Computed values

RPBE predicts that the metal-to-metal interface of fcc Rh(001) with an interfacial Cl dose of 6.9 × 10¹⁴ at/cm² (listed from the bottom up, close-packed rows parallel) (remark: the same calculation in r2SCAN missed its lab check; an idealized interface; the parted faces rebuild) has a work of separation (at the weakest cut) of 0.68 J/m². DFT-r2SCAN gives the Σ43 (335)[1-10] symmetric tilt grain boundary in fcc Al (remark: not checked against measurements) a work of separation of 1.56 J/m². DFT-r2SCAN predicts that the Σ7 (321)[-111] symmetric tilt grain boundary in bcc Mo (remark: not checked against measurements) has a work of separation of 4.53 J/m². DFT-r2SCAN predicts that the (701)/[010] symmetric tilt GB of β-Sn (remark: not checked against measurements; r2SCAN puts another bulk phase lower; may depend on the cell's size; the boundary is a wide layer) has a work of separation of 0.71 J/m².